Simulation summary

- RhAuZn4 (Immm): r2SCAN meta-GGA states at the Fermi level 0.23 per eV per atom
- PdGeTe4 (#36): r2SCAN+rVV10 states at the Fermi level 0.33 per eV per atom
- InZn5Pd6 (#65): r2SCAN meta-GGA states at the Fermi level 0.24 per eV per atom
- Ga12InY4 (#229): r2SCAN meta-GGA states at the Fermi level 0.44 per eV per atom
- Ru3Ti2Ge (#65): r2SCAN meta-GGA states at the Fermi level 0.11 per eV per atom
- Sn2AlPd4Ca (#166): r2SCAN meta-GGA states at the Fermi level 0.38 per eV per atom
- Zn2CaBaGe2 (#164): r2SCAN meta-GGA states at the Fermi level 0.16 per eV per atom
- RbYCuSe3 (P21/m): r2SCAN+rVV10 states at the Fermi level 0.60 per eV per atom
- ZnPt9Y2 (#123): r2SCAN meta-GGA states at the Fermi level 0.72 per eV per atom
- V2Ti3B6 (#65): r2SCAN meta-GGA states at the Fermi level 0.40 per eV per atom
- Mg2BiO4 (#227): r2SCAN meta-GGA states at the Fermi level 0.046 per eV per atom
- In3PdCa4 (#123): r2SCAN meta-GGA states at the Fermi level 0.49 per eV per atom
- Ti4Ni2Zn5 (P2/m): r2SCAN meta-GGA states at the Fermi level 0.60 per eV per atom
- RuCuI6 (#12): r2SCAN+U+rVV10 states at the Fermi level 0.73 per eV per atom
- Au2RhLa6 (#14): r2SCAN meta-GGA states at the Fermi level 0.98 per eV per atom
- SnV3Ta2 (#194): r2SCAN meta-GGA states at the Fermi level 1.26 per eV per atom
- ZrCo2Si2 (I4/mmm): r2SCAN meta-GGA states at the Fermi level 0.41 per eV per atom
- BaSrAgIn (Amm2): r2SCAN meta-GGA states at the Fermi level 0.81 per eV per atom
- SnAu3Mg2Y3 (#38): r2SCAN meta-GGA states at the Fermi level 0.47 per eV per atom
- Ga5CoLu (#123): r2SCAN meta-GGA states at the Fermi level 0.25 per eV per atom
- Co2TmGe2 (#139): r2SCAN meta-GGA states at the Fermi level 0.34 per eV per atom
- AuMg5 (#189): r2SCAN meta-GGA states at the Fermi level 0.26 per eV per atom
- YBaB12 (#225): r2SCAN meta-GGA states at the Fermi level 0.069 per eV per atom
- Ni4CoMo (#12): r2SCAN meta-GGA states at the Fermi level 0.65 per eV per atom
- Sn3Sc5P (#193): r2SCAN meta-GGA states at the Fermi level 0.37 per eV per atom
- IrRhMnW (#47): r2SCAN meta-GGA states at the Fermi level 0.85 per eV per atom
- Nb2Ta2Hf (#166): r2SCAN meta-GGA states at the Fermi level 1.36 per eV per atom
- AgPt2Ca6 (#71): r2SCAN meta-GGA states at the Fermi level 0.54 per eV per atom
- NbTa10 (#12): r2SCAN meta-GGA states at the Fermi level 1.24 per eV per atom
- In3ZnCa2 (#25): r2SCAN meta-GGA states at the Fermi level 0.38 per eV per atom
- Ru3Sc3GeSi2 (#189): r2SCAN meta-GGA states at the Fermi level 0.30 per eV per atom
- InCu2Mg8 (#12): r2SCAN meta-GGA states at the Fermi level 0.38 per eV per atom